Simulation summary

Crystal	Symmetry	System	Functional	Remark	Result
Ta2N (tantalum nitride)	P-31m	Ir atom occupying a Ta lattice site, rich limits set by the pure elements or spontaneous vacancies, ignoring other compounds	PBEsol on r²SCAN geometries	not checked against measurements	Ir impurity formation energy in the Ta-rich limit, referenced to bulk Ir 2.77 eV; Ir impurity formation energy in the N-rich limit, referenced to bulk Ir 1.19 eV
Pd	Fm-3m	P interstitial, most stable site, P next to 6 Pd, P taken from P2 gas	r2SCAN meta-GGA	not checked against measurements; run without spin, though r2SCAN would give the crystal moments	solution energy E_sol excluding zero-point energy -2.23 eV; ZPE-corrected solution energy -2.18 eV